Calculated properties

MS0 gives a Sn-for-Sb substitution in In4PAsSb2 (#115) (1-in-8 replacement) (remark: doubtful) a net spin moment of the cell of 0.258 μB and a largest spin moment on one atom of 0.059 μB.
rVV10 predicts that an Ag-for-Mo substitution in molybdic anhydride-II (#11) (1-in-8 replacement) has a net spin moment of the cell of 3 μB and a largest spin moment on one atom of 1.595 μB.
rVV10 predicts that a Se-for-Cl substitution (2-fold site) in TaOCl2Br (#12) (1-in-12 replacement) has a net spin moment of the cell of 1 μB and a largest spin moment on one atom of 0.632 μB.
LDA predicts that a Cu-for-Zn substitution (site 3 of 3) in MgZn3Se3Te (#160) (1-in-12 replacement) (remark: doubtful: the moment doesn't fit the electron count, so bands are partly filled on this k-mesh) has a net spin moment of the cell of 0.553 μB and a largest spin moment on one atom of 0.111 μB.